Calculated properties

[DFT-HSE06] Na₂PdO₃ in C2/m, Ca substituting for Na (site 2 of 3), 1 in 12 (remark: doubtful: it includes the strain energy of another functional's geometry): substitutional energy = -2.16 eV
[DFT-HSE06] MnRuBi₂P₂ in Pm: calculated energy band gap = 0.00 eV
[DFT-r2SCAN] cesium hexafluoroplatinate(IV) in P3̄m1, Sr substituting for Cs, 16.7% Sr: total spin magnetic moment of the cell = 0.999 μB, maximum local spin moment = 0.224 μB
[DFT-PBEsol] Tl₂ReCl₆(111) slab in Fm3̄m, 11.2 Å film (remark: not the ground state): electron affinity χ = 4.89 eV
[MACE-MPA-0 (machine-learned potential)] ordered W₁.₅Mo₀.₅Cr(101) slab in P4/mmm, 5.8 Å film: surface energy γ = 3.37 J m-2
[RS-DDH] Cd6S5Se in P1, As substituting for S (site 2 of 3), 1 in 15: calculated E_LUMO − E_HOMO = 1.038 eV, total spin magnetic moment of the cell = 1 μB, maximum local spin moment = 0.270 μB
[DFT-r2SCAN] In5Ga2P5As2 in Cm, Ge substituting for Ga (next to 4 P), 1 in 6 (remark: doubtful): substitutional energy = 1.42 eV
[MACE-MPA-0 (machine-learned potential)] CsYMnBr₆(112̄0) slab in P312, 10.5 Å film: surface energy γ = 0.16 J m-2